Calculated properties

| Crystal | Space group | Functional | Remark | Result |
|---|---|---|---|---|
| zinc blende beryllium selenide | F-43m | DFT-r2SCAN | - | net spin moment 0.00 Bohr magnetons per atom |
| Cu2CdSiSe3S | Pmn21 | r²SCAN+rVV10 | - | net spin moment 0.00 Bohr magnetons per atom |
| Ca16CoSi7O32 | P1 | DFT-r2SCAN | the magnetic order is undecided | max. atomic moment 2.89 Bohr magnetons; saturation magnetization 0.08 T; energy advantage of parallel spin alignment over the best alternative arrangement 0.0 meV per magnetic atom |
| Cu2CdSiTe2Se2 | C2 | r²SCAN+rVV10 | - | rigidity modulus 24 GPa; tensile modulus 65 GPa |
| Tl2SnSe4 | P21/c | DFT-HSE06 | - | computed direct gap Eg^dir 2.13 eV; computed band gap including spin-orbit coupling 1.97 eV |
| tetragonal Ag₂Mg₉Ba(101) | I4₁/amd | DFT-r2SCAN | - | surface energy γ 0.80 J m⁻² |
| monoclinic Bi₄Pb₅ | P2₁/m | HSE06 with spin-orbit coupling | - | Eg(HSE06) − Eg(HSE06+SOC) 0.00 eV |
| tetragonal ordered Mg₀.₅Hg₀.₅SnP₂ | I-4 | DFT-HSE06 | - | computed energy band gap 1.30 eV |